DFT results

1. RbCuFe2Cl8 (space group C2/m): r2SCAN+U+rVV10 field gradient Vzz (Rb) -4.21 ×10²¹ V/m², field gradient's asymmetry (Rb) 0.44, quadrupole coupling size (Rb) 13.6 MHz, highest NQR line (Rb) 7.02 MHz, field gradient Vzz (Cu) 1.53 ×10²¹ V/m², field gradient's asymmetry (Cu) 0.47
2. orthorhombic Al6Ir5Co (space group #65): r²SCAN mean Bader charge (Co) -0.93 e, mean Bader charge (Ir) -2.51 e, mean Bader charge (Al) 2.25 e
3. orthorhombic Ga2Ba3GeSi (space group #44): r²SCAN reflectance (450 nm) 44 %, reflectance (550 nm) 41 %, reflectance (633 nm) 42 %, reflectance (650 nm) 43 %
4. monoclinic PdNi3TiHf2As4 (space group #6): r²SCAN formation energy -0.8 eV per atom